Task: estimate the PBEsol (partly with r²SCAN force constants) + T-matrix and Boltzmann transport result for oxygen-site arsenic (As_O) in zinc monoxide (ZnO) (charge state -1, free-carrier scattering neglected, defect concentration 1 × 10²⁰ cm⁻³, directionally averaged) (remark: the same calculation in r2SCAN missed its lab check on dopants that give free carriers; the defect's scattering is probably a little low).
Answer: κph at T = 200 K 37.9 W m⁻¹ K⁻¹, κph at T = 400 K 20.3 W m⁻¹ K⁻¹ and κph at T = 600 K 13.6 W m⁻¹ K⁻¹

Q: What does LAK on r²SCAN geometries give for an O atom (bonded to 1 In and 2 Ga; 3.88 Å from the defect) at interstitial H (charge +1; as a hydroxyl; nearest metals In at 2.6 Å, In at 2.7 Å, In at 2.7 Å, Zn at 2.8 Å and Ga at 3.2 Å) in amorphous 2:1:1 indium-gallium-zinc oxide (remark: such values missed their lab check; a learned potential made the glass)?
A: The ¹⁷O C_Q is 4.81 MHz.

Q: What does rev-vdW-DF2 give for cyclo[C(CH3)(SiCl2)CHCHCHCH]* → MeCp* + SiCl2* on Si-terminated PtSi(011) (b < a < c) (remark: a much lower path may exist)?
A: The C-Si separation at the saddle point for the dissociating bond is 2.63 Å, the ν_imag of the transition state (magnitude, slab frozen) is 108 cm⁻¹, the total net Bader charge of the adsorbed species in the TS geometry is -0.27 e and the zero-point vibrational energy correction to the forward reaction barrier is -0.05 eV.

Task: estimate the a mean-field microkinetic model on rev-vdW-DF2 (worse than guessing on published processes) result for the thermal ALD recipe for RhAl with Rh(CH2CHCH2)(CO)2 first, Al(N(CH3)2)3 second and H2 third on (110)-oriented, Al/Rh-terminated RhAl (doses: 10 Pa for 2 s then 100 Pa for 10 s then 100 Pa for 10 s, with 5 s purges) (remark: this model missed its lab check; the model has no sink for the precursor's carbon, so any that stays limits growth; growth, off the film's composition; the amount may depend on the film's assumed reach; the co-reactant alone keeps depositing its own metal).
Answer: net growth per cycle (GPC) of Al at 400 °C 21 atoms/nm² and net growth per cycle (GPC) of Rh at 400 °C 8.6 atoms/nm²

Task: estimate the r2SCAN meta-GGA result for the vacancy-mediated Si self-diffusion jump in diplatinum silicide (Pt2Si) (No. 139) (migration path of 3.95 Å, initial-to-final site vector (-1, 0, 0) in crystal coordinates) (remark: not checked against measurements; the jump passes through an intermediate minimum).
Answer: migration barrier 3.03 eV

Task: estimate the r2SCAN meta-GGA result for an O atom (bonded to 3 Ga; 3.89 Å from the defect) at interstitial H (charge -1; as a hydroxyl; nearest metals Ga at 2.2 Å, Ga at 2.7 Å, Ga at 3.0 Å, Ga at 3.2 Å and Ga at 3.3 Å) in amorphous Ga2O3 (remark: such values missed their lab check; a learned potential made the glass; metals trap two of the electrons, and in HSE06 such forms are almost never as stable as charge +1; includes a lasting rearrangement of the glass).
Answer: ¹⁷O C_Q 5.26 MHz and asymmetry parameter of the nuclear quadrupole interaction 0.40

Q: What does HSE06 ΔSCF on r²SCAN geometries give for an In atom (with a share of the trapped electrons; neighbours O at 2.10, 2.14, 2.16 and 2.55 Å; nearest metal Ga at 2.70 Å; 3.01 Å from the defect) at interstitial H (charge -1; as a hydroxyl; nearest metals Zn at 2.4 Å, Zn at 2.4 Å, Ga at 2.7 Å, In at 3.0 Å and Zn at 3.4 Å) in amorphous InGaZnO4 of low density (5.24 g/cm³) (remark: not checked against measurements; a learned potential made the glass; metals trap two of the electrons, and in HSE06 such forms are almost never as stable as charge +1; includes a lasting rearrangement of the glass; without the cell's charged background, about 0.2 eV higher per unit of positive charge)?
A: The In 3d chemical shift in binding energy, referenced to the average of all In sites in the defect-free film is -0.92 eV.

Q: What does r²SCAN+rVV10 give for C6H6 adsorbed on clean Mo(110) (cell footprint 1.12 nm²)?
A: The Δμ per cell on adsorption (positive for positive end outward) is 0.43 e Å, the work function change upon adsorption is -0.73 eV, the zero-point correction to the adsorption energy, ΔE_ZPE is -0.11 eV and the entropy of adsorption in the harmonic approximation at 250 °C and 1 bar is -172 J/(mol K).